Simulation summary

formula; space group; case; theory; remark; result
Hf3AlCN; P-3m1; -; HSE12; doubtful: the average over energy may be far from the value at the Fermi level itself, and can even change the other way; near-Fermi-level density of states (DOS, window half-width ≈ 0.4 eV) 0.262 states/eV per atom
Ti6CoCu; I4/mmm; -; N12; -; calculated band gap 0.00 eV
Nb2VMo; Fm-3m; neutral Nb(Mo), 32-atom cell; OFR2; -; near-Fermi-level density of states (DOS, window half-width ≈ 0.4 eV) 1.296 states/eV per atom
La3NiIn5; P31m; Tl substituting for In (9-fold site), 1 in 15; r2SCAN+SOC; -; near-Fermi-level density of states (DOS, window half-width ≈ 0.4 eV) 0.504 states/eV per atom
Y5InSe4; I4/m; -; PBEsol; -; "near-Fermi-level density of states (DOS, window half-width ≈ 0.2 eV) 0.371 states/eV per atom; Voigt–Reuss–Hill shear modulus 41.54 GPa; polycrystalline Young's modulus (Hill) 105.4 GPa; elastic modulus C11 166.8 GPa; elastic modulus C12 39.95 GPa; elastic modulus C13 19.01 GPa"
Nb3Ag2; I4/mmm; -; PBEsol; -; calculated band gap 0.00 eV
W3MoSe6Te2; Imm2; neutral Mo-on-Te antisite, 24-atom cell; rVV10; doubtful; "total spin magnetic moment of the cell 0.362 μ_B; largest atomic spin magnetic moment 0.166 μ_B"
ScMnCo2C; P2/m; Rh(Co), 1 in 12; PBEsol; -; "near-Fermi-level density of states (DOS, window half-width ≈ 0.4 eV) 0.760 states/eV per atom; spin polarization near EF -45.37 %; total spin magnetic moment of the cell 11.77 μ_B; largest atomic spin magnetic moment 1.212 μ_B"
SiGe17C2; Pm; far pair; GFN1-xTB (tight binding); -; near-Fermi-level density of states (DOS, window half-width ≈ 0.4 eV) 0.133 states/eV per atom
Ga7N3SbAs3; R3; -; PET-OMAD-S (machine-learned potential); -; formation energy from the elements -0.19 eV/atom
Ca2Au9Sn; C2/m; Pd(Au) (6-fold site), 1 in 27; PET-OMAD-S (machine-learned potential); -; substitution energy E_sub -0.28 eV
TaNbRu4Co2; Pmm2; Zr(Ta), 1 in 4; HSE06; -; near-Fermi-level density of states (DOS, window half-width ≈ 0.4 eV) 0.723 states/eV per atom